Calculated properties

With rVV10, we obtain for Sn3S2Se4 in P-3m1, #164 an enthalpy of formation of -0.35 eV/atom.
With DFT-PBEsol, we obtain for Sc3Ga4Si2 in P-62m an enthalpy of formation of -0.58 eV/atom.
With DFT-r2SCAN, we obtain for LiAg2La3O6 in C2/m an enthalpy of formation of -2.55 eV/atom.
Calculations on Ba4Ir2Pt2C3N in Fmmm with PET-OMat-S (machine-learned potential) yield an enthalpy of formation of -0.24 eV/atom.